We ran BLYP on the (100) face of intermetallic PdAg<sub>3</sub> (Pmmn, #59) (film thickness 4.7 Å) and found that its work function is 4.44 eV. When the (100) face of La<sub>2</sub>YNi<sub>2</sub>B<sub>2</sub>N<sub>3</sub> (I4/mmm, #139) (film thickness 3.6 Å) is calculated with LDA, the work function is 2.84 eV. When the (101) face of Ti<sub>5</sub>RhSb<sub>2</sub> (titanium rhodium antimonide) (I4/mcm, #140) (film thickness 4.6 Å) is calculated with PBEsol, the work function is 4.30 eV. We ran HSE06 on the (10-11) face of intermetallic V<sub>4</sub>Cr (R-3m, #166) (film thickness 10.3 Å) and found that its work function is 3.69 eV. When the (110) face of intermetallic TaCuZn<sub>2</sub> (P4/mmm, #123) (film thickness 5.9 Å) is calculated with r²SCAN, the work function is 4.32 eV. When the (110) surface of Rh3Cu7 (C2/m) (10.5 Å film) is calculated with HSE06, the work function is 4.65 eV. We ran PBEsol on the (100) face of intermetallic MoPt<sub>2</sub> (Immm, #71) (film thickness 8.2 Å) and found that its work function is 4.96 eV. When the (10-10) face of ruthenium monoboride (P6<sub>3</sub>/mmc, #194) (film thickness 9.8 Å) is calculated with r²SCAN+SOC, the work function is 5.09 eV. When the (100) face of intermetallic SrScSn (P4/nmm, #129) (film thickness 4.8 Å) is calculated with LDA, the work function is 2.83 eV. We ran PBEsol on the (100) surface of Ag8Sn3 (C2/m) (9.1 Å film) and found that its work function is 4.34 eV. We ran BEEF-vdW on the (11-20) surface of SrCu (R-3m) (8.5 Å film) and found that its work function is 2.98 eV. When the (010) face of silicon carbide (Amm2, #38) (film thickness 6.3 Å) is calculated with LDA, the work function is 4.66 eV. Experimentally, SiC (phase not stated) has a work function of 3.5 eV (apparent (Richardson) work function, thermionic emission). When the (110) surface of V3Ni2 (I4/mmm) (5.3 Å film) is calculated with r²SCAN, the work function is 4.29 eV. We ran r²SCAN on the (10-10) face of Sc<sub>3</sub>AgAl<sub>3</sub>Ge<sub>2</sub> (scandium silver aluminum germanide) (P-62m, #189) (film thickness 17.5 Å) and found that its work function is 3.27 eV. When the (100) face of WCrB<sub>2</sub> (tungsten chromium boride) (I4<sub>1</sub>md, #109) (film thickness 4.5 Å) is calculated with r²SCAN (remark: doubtful), the work function is 4.64 eV. When a film, in (110) orientation, of intermetallic CaScZnGa (approx. thickness 7 Å, La instead of the outermost Ca) is calculated with PBEsol, the work function is 3.35 eV. When the (100) face of La<sub>3</sub>Ni<sub>2</sub>N<sub>3</sub>P<sub>2</sub> (I4/mmm, #139) (film thickness 3.8 Å) is calculated with vdW-DF3-opt2, the work function is 2.89 eV. We ran HSE06 on a film, in (100) orientation, of SrInP (strontium indium phosphide) (film thickness ~7 Å, plane indexed on the ordered lattice) and found that its work function is 3.68 eV. We ran PBEsol on the (101) surface of Mn2Pd3 (I4/mmm) (9.0 Å film) (remark: not the ground state) and found that its work function is 4.23 eV. We ran r²SCAN on the (100) face of intermetallic Cu<sub>2</sub>ZnAl<sub>2</sub> (Pmmn, #59) (film thickness 4.1 Å) and found that its work function is 4.47 eV. When the (100) face of intermetallic TaNbSn (I4mm, #107) (film thickness 5.3 Å) is calculated with r²SCAN, the work function is 3.96 eV. We ran rVV10 on the (100) surface of IrRh2Zn (I-4m2) (5.7 Å film) and found that its work function is 5.25 eV. We ran PBEsol on the (101) surface of CeRuAsO (P4/nmm) (7.2 Å film) and found that its work function is 2.94 eV. We ran r²SCAN+SOC on the (10-10) face of intermetallic MoPd<sub>2</sub>Au<sub>2</sub> (P-3m1, #164) (film thickness 9.7 Å) and found that its work function is 4.79 eV.